{"formula": "tetragonal BaO2", "sg": "I4/mmm", "case": "(001) surface, 6.9 Å film", "xc": "MS2", "remark": "doubtful: it includes the strain energy of another functional's geometry", "surface energy γ [J m⁻²]": 0.3}
{"formula": "BaSrZn2Ge2 (barium strontium zinc germanide)", "sg": "P-6m2, #187", "case": "neutral barium-site vacancy, 24-atom simulation cell", "xc": "DFT (PBE)", "N(E) within ~0.4 eV of E_F [states/eV per atom]": 0.415}
{"formula": "ZrTaVSi6 (zirconium tantalum vanadium silicide)", "sg": "P2, #3", "xc": "MS2", "N(E) within ~0.4 eV of E_F [states/eV per atom]": 0.289}
{"formula": "CdSn3O4 (cadmium tin oxide)", "sg": "Amm2, #38", "case": "2D sheet, 2-layer", "xc": "DFT (LDA)", "theoretical band-gap energy [eV]": 0.5}
{"formula": "Ge4S2SeTe", "sg": "Cm", "xc": "DFT (PBEsol)", "shortest interatomic distance [Å]": 2.467}
{"formula": "Cu(110)", "case": "d_slab = 6.3 Å", "experiment": "Cu (Fm-3m): mean surface energy 1.67 J/m²", "xc": "PET-OMat-S (machine-learned potential)", "surface energy γ [J m⁻²]": 1.7}
{"formula": "cubic BaF2", "sg": "Fm-3m", "case": "neutral Li interstitial, 24-atom cell", "xc": "PBE+D4", "total spin moment m_s of the cell [μB]": 1, "largest on-site spin moment [μB]": 0.318}
{"formula": "spinel CdTm2S4", "experiment": "a = 11.085 Å (spinel), density 5.63 g/cm³ (spinel)", "xc": "DFT (LDA)", "lattice parameter a [Å]": 10.92, "calculated density [g/cm³]": 5.896, "mean NN distance [Å]": 2.545, "avg. distance from Cd to its 4 NNs [Å]": 2.501}
{"formula": "InGa2As3 (indium gallium arsenide)", "sg": "P3m1, #156", "case": "neutral gallium-on-arsenic antisite (next to 3 Ga and 1 In), 24-atom supercell, elemental reference states", "xc": "AM05", "remark": "doubtful: it includes the strain energy of another functional's geometry", "formation energy [eV]": 1.6}
{"formula": "Li3PSe4", "sg": "I-42m", "xc": "DFT (PBE)", "atomic volume [A^3/atom]": 24}
{"formula": "Pb2MoWO8", "sg": "I-4", "xc": "DFT (PBEsol)", "m_h* (harmonic average over directions) [mₑ]": 1.358, "PbWO4–PbMoO4 mixing energy (I41/a endmembers as reference) [meV atom⁻¹]": 0.192}
{"formula": "GaAl4P5 (gallium aluminum phosphide)", "sg": "I-4, #82", "xc": "DFT (PBEsol)", "m_h* (harmonic average over directions) [mₑ]": 0.309}
{"formula": "intermetallic RuFe2Ni", "sg": "P4/mmm, #123", "xc": "PET-OMat-S (machine-learned potential)", "Hill shear modulus [GPa]": 52.92, "Young's modulus (Voigt–Reuss–Hill average) [GPa]": 143.2, "elastic stiffness c11 [GPa]": 195.2, "elastic stiffness c12 [GPa]": 170.1, "elastic stiffness c13 [GPa]": 134.3, "elastic stiffness c33 [GPa]": 201.9}
{"formula": "SbI3", "case": "2D sheet", "xc": "DFT (PBE)", "highest Gamma-point phonon wavenumber of the calculated cell [cm⁻¹]": 172.2}
{"formula": "Mg2H2O3", "sg": "P-3m1, #164", "case": "2D sheet, 2-layer", "xc": "optB88-vdW", "electron affinity [eV]": 0.7}
{"formula": "L1₂-ordered Pt3Ag(111)", "case": "d_slab = 6.8 Å", "xc": "DFT (PBEsol)", "surface energy γ [J m⁻²]": 1.6}
{"formula": "intermetallic RhCo2", "sg": "P-3m1, #164", "xc": "DFT (PBE)", "compression modulus [GPa]": 216}
{"formula": "MnCoF4 (manganese cobalt fluoride)", "sg": "Cmmm, #65", "xc": "DFT (PBEsol)", "remark": "not the ground state; without LO-TO splitting", "highest-frequency Γ mode without LO–TO splitting [cm⁻¹]": 464}
{"formula": "rutile-type CrO2", "case": "substitutional scandium impurity at the chromium site, 1/8 substitution", "xc": "DFT (PBEsol)", "remark": "doubtful: the average over energy may be far from the value at the Fermi level itself, and can even change the other way", "spin polarization around the Fermi energy [%]": 95.91}
{"formula": "beta-GaS", "sg": "P63/mmc, #194", "case": "2D sheet, layer number N = 1", "xc": "PBE+D3(BJ)", "CBM effective mass [mₑ]": 0.53}
{"formula": "Pb3GeSe4", "sg": "I4/mmm", "xc": "rev-vdW-DF2", "remark": "doubtful: the cell and its end members may not have kept one structure", "PbSe–GeSe mixing energy (I4/mmm endmembers as reference) [meV atom⁻¹]": 36.70}
{"formula": "B3Sb2As", "sg": "Imm2, #44", "xc": "PBE0@PBE", "theoretical lowest direct bandgap [eV]": 2.554}
{"formula": "intermetallic AuCu2Sn3", "sg": "Cm, #8", "case": "substitutional lead impurity at the tin site (site 6 of 6), 5.56% Pb-doped", "xc": "DFT (PBE)", "N(E) within ~0.4 eV of E_F [states/eV per atom]": 0.381}
{"formula": "rock-salt MgS", "sg": "Fm-3m", "case": "(001) surface, 13.1 Å film", "xc": "HSE06@PBE", "electron affinity [eV]": 2.4}
{"formula": "WSSe", "sg": "P-6m2, #187", "case": "substitutional nitrogen impurity at the selenium site, 1/8 substitution", "xc": "PET-OMat-S+D3(BJ) (machine-learned potential)", "substitutional energy [eV]": 1.2}
{"formula": "W2STe3", "sg": "P3m1, #156", "xc": "rev-vdW-DF2", "theoretical max. energy gap near E_F [eV]": 0.424, "theoretical ε(lowest unoccupied) − ε(highest occupied) [eV]": 0.424}
{"formula": "In3Ga2As5 (indium gallium arsenide)", "sg": "Cm, #8", "xc": "PBE+D3(BJ)", "remark": "doubtful: it includes the strain energy of another functional's geometry", "formation energy per atom [eV/atom]": -0.2}
{"formula": "cubic spinel Ge3N4", "case": "substitutional carbon impurity at the nitrogen site, 6.25% C-doped", "xc": "revPBE+D3(BJ)", "remark": "doubtful", "total spin moment m_s of the cell [μB]": 0.499, "largest on-site spin moment [μB]": 0.075}
{"formula": "intermetallic Ti3Al5", "sg": "Pmmm, #47", "case": "substitutional tin impurity at the aluminum site (site 1 of 4), 1/20 substitution", "xc": "DFT (PBE)", "N(E) within ~0.4 eV of E_F [states/eV per atom]": 0.583}
{"formula": "La2O2Se(11-20)", "sg": "P-3m1, #164", "case": "d_slab = 6.1 Å", "xc": "HSE06@PBE", "theoretical band-gap energy [eV]": 3.0}
{"formula": "galena (PbS)", "experiment": "smallest direct gap 0.41 eV (rocksalt, 300 K)", "xc": "LAK", "theoretical lowest direct bandgap [eV]": 1.087}
{"formula": "Ni2P", "sg": "P31m", "case": "neutral Ni vacancy (11-fold site), 27-atom cell", "xc": "DFT (PBE)", "mean radial displacement of the defect's first coordination shell (positive outward) [Å]": 0.006, "maximum host-atom displacement Δr_max [Å]": 0.070}